tetragonal AlNaGe (P4/nmm), r2SCAN-optimized geometry by LAK → ⟨vF⟩ 4.66 ×10⁵ m/s
CaPtSi (Pnma), r2SCAN structure, axes b < a < c by LAK → ⟨vF⟩ 5.88 ×10⁵ m/s
A15 SnMo3 (Pm-3n), r2SCAN-optimized geometry by GGA-PBEsol → ⟨vF⟩ 5.44 ×10⁵ m/s
La2Ni3 (Cmce), r2SCAN structure, axes a < c < b by GGA-PBEsol → ⟨vF⟩ 2.70 ×10⁵ m/s